DFT results

Formula	Space group	Case	Theory	Remark	Result
CHf	Fm-3m, no. 225	H interstitial, most favorable position, H 1-fold coordinated by C	r2SCAN	-	ħω_min of the three H normal modes (frozen host) 161 meV; intermediate ħω of the three localized H modes in a rigid host lattice 161 meV; ħω_max of the three H modes (fixed host) 293 meV
Ta single atom on pristine 1T-phase HfS<sub>2</sub> monolayer, free-standing	-	-	r2SCAN+rVV10	this method missed its lab check; may not be converged	E<sub>ads</sub> at the most favorable site, referenced to the isolated atom, positive for binding 5.16 eV; energy at the top of the pass-through barrier, relative to the atom far from the sheet -2.38 eV; relative energy of the deepest site (zero: Ta atom in its bulk) 3.14 eV; ΔE<sub>TS</sub> for passing through the sheet (ref. bulk Ta) 5.93 eV
Mo(CO)6(ads) on bare α-phase MoO3(010)	-	associative (non-dissociative) adsorption at 0.77 nm⁻²	rev-vdW-DF2//r2SCAN+rVV10	not checked against measurements	energy of adsorption, negative when adsorption is favorable -0.29 eV
tetragonal (P42/nmc) Hf0.5Zr0.5O2 with Fe on 18.8% of the cation sites and compensating vacancies on 4.69% of the O sites	-	stress-free, one quasi-random Hf13Zr13Fe6O61 cell	r2SCAN+rVV10	the tetragonal cell is distorted, and is tetragonal only on average	ECN of Fe 4.7; average bond length of Fe 1.965 Å; ECN of Hf 6.7; average bond length of Hf 2.134 Å; ECN of Zr 6.5; average bond length of Zr 2.138 Å
a-SiO<sub>2</sub> with a surface OH coverage of 4.1 per nm²	-	reaction O-H* + MoO2Cl2 → O-MoO2Cl* + HCl at a full inhibitor layer of dichlorodimethylsilane (bound by SiMe2Cl2 + H* → SiC2H6Cl* + HCl; 2.8 per nm²), less one molecule per cell,, 1.45 nm² slab cell, gas phase at 10 Pa	transition-state theory on rev-vdW-DF2//r2SCAN+rVV10	not checked against measurements; one patch of a glass that a learned potential made; the slab has a lower form; with estimated vibrations	log10 of the site-normalized net reaction rate in s⁻¹ at 250 °C, with competing channels neglected -3.8; log10 of the site-normalized net reaction rate in s⁻¹ at 400 °C, with competing channels neglected -3.1; log10 of the site-normalized net reaction rate in s⁻¹ at 550 °C, with competing channels neglected -2.6
α-Al<sub>2</sub>O<sub>3</sub>	-	Co interstitial, μ<sub>tot</sub>(q = +2) = 3 μB, μ<sub>tot</sub>(q = +1) = 2 μB	HSE06	-	ΔQ (+2/+1) 1.10 amu^½ Å; largest atomic displacement between the +2 and +1 charge states 0.08 Å
non-crystalline Ga<sub>2</sub>O<sub>3</sub>	-	O atom (bonded to 3 Ga; 3.32 Å from the defect) at an O vacancy (charge +2; the missing O was bonded to 3 Ga; nearest metals Ga at 1.9 Å, Ga at 2.1 Å, Ga at 2.3 Å, Ga at 3.0 Å and Ga at 3.1 Å)	r2SCAN	such values missed their lab check; a learned potential made the glass; includes a lasting rearrangement of the glass	NQCC C_Q for ¹⁷O 4.63 MHz; asymmetry parameter η of the electric field gradient tensor 0.64
decomposition of surface-bound NHN to surface-bound N<sub>2</sub> and hydrogen adatom on Mo(110)	-	-	r2SCAN+rVV10//rev-vdW-DF2	the same calculation in rev-vdW-DF2 missed its lab check	activation energy from the adsorbed reactant 1.22 eV
isolated neutral Se–Sb diatomic system	-	lowest electronic state found, relative to the separated-atom limit	scalar-relativistic MP2	not checked against measurements; less sure, as one determinant describes the pair poorly	energy relative to the separated atoms at R = 0.4 Å 4952.2 eV
reaction TaBr5(g) + 9/2 SiH4(g) → TaSi2(s) + 5/2 SiBr2(g) + 9 H2(g)	-	-	rev-vdW-DF2	this method missed its lab check, putting depositions too far uphill	reaction energy from total electronic energies 1.58 eV; free energy of reaction, ΔG<sub>r</sub>, at 200 °C and a partial pressure of 1 bar for each gas -2.23 eV; free energy of reaction, ΔG<sub>r</sub>, at 300 °C and a partial pressure of 1 bar for each gas -2.94 eV; free energy of reaction, ΔG<sub>r</sub>, at 400 °C and a partial pressure of 1 bar for each gas -3.67 eV
anatase TiO<sub>2</sub>:Zr (4 Zr_Ti per 8 f.u.)	-	single SQS, zero stress, space group P21, ideal anatase axes with a ≤ b, single domain at 0 K and constant strain	PBEsol	the same calculation in r2SCAN+rVV10 missed its lab check; functionals disagree on how polar it is; the cell is polar, so this may be a frozen ferroelectric's response	smallest principal value of the zero-frequency dielectric tensor 18.8; middle principal value of the diagonalised static permittivity tensor 36.5; largest principal component of the total (electronic + ionic) static dielectric tensor 62.4
bare W(110) slab	-	N atom (in C8H22MoN4; bonded to 2 C and Mo, and to W of the surface; N-C 1.44 to 1.46 Å, N-Mo 2.29 Å, N-surface W 2.14 Å; one of 2 alike) of reacted Mo(NMe2)4 (split into C8H22MoN4 (on W) and 2 × H (on W)), at a coverage of 0.88/nm²	PBEsol ΔSCF on r2SCAN+rVV10 geometries	not checked against measurements; other products may be lower	core-level N 1s binding-energy shift (relative to N bonded to 2 C and Mo in gaseous Mo(NMe2)4, after adding the adsorbate-free surface's work function) -0.11 eV